DFT results

Cu (space group Fm-3m, no. 225), S randomly substituted for Cu, 12.0 per 100 lattice sites by LDA on PBEsol geometries → electronic density of states at the Fermi energy, N(E_F) 0.27 states/(eV atom)
amorphous phase of Ru45Si30N25, melt-quenched by r2SCAN on PBEsol geometries (remark: its elements have begun to separate, so it may depend on the cell's size; not fully relaxed; a learned potential made the glass) → D(E_F) 0.45 states/(eV atom)
Rh (space group Fm-3m, no. 225), Ge randomly substituted for Rh, 2.9 per 100 lattice sites by LDA on PBEsol geometries → electronic density of states at the Fermi energy, N(E_F) 1.2 states/(eV atom)
Al-Sc compound Al3Sc (space group Pm-3m, no. 221), Ir randomly substituted for Al, 12.0 per 100 lattice sites, or 16% of the Al sites by PBEsol → electronic density of states at the Fermi energy, N(E_F) 0.42 states/(eV atom)
niobium arsenide NbAs (space group I41md, no. 109), free-standing (112) nanofilm (thickness 1.13 nm), 10 atomic layers, unlike faces with the top one Nb-terminated, with 3.2 H atoms/nm² adsorbed in an ordered layer on the top face by RPBE on rescaled r2SCAN geometries (remark: functionals differ widely on its moments; a lower magnetic state may have been missed) → electronic density of states D(E_F) per atom of the conducting material 0.696 states/(eV atom)
Ni (space group Fm-3m, no. 225), free-standing (100) nanofilm (thickness 1.73 nm), 10 atomic layers by PBEsol (remark: a lower magnetic state may have been missed) → electronic density of states at the Fermi energy, N(E_F) 1.69 states/(eV atom)
OsAl (space group Pm-3m), free-standing 0.43 nm thick (111) film, 5 atomic layers, both faces Al-terminated by PBEsol on rescaled r2SCAN geometries (remark: functionals differ widely on its moments) → electronic density of states at the Fermi energy, N(E_F) 0.846 states/(eV atom)
Pd-Al compound Pd2Al3 (space group P-3m1, no. 164), free-standing (0001) nanofilm (thickness 1.03 nm), 10 atomic layers, both faces Al-terminated and cut 1.02 Å above the next Pd layer by PBEsol on rescaled r2SCAN geometries → electronic density of states at the Fermi energy, N(E_F) 0.197 states/(eV atom)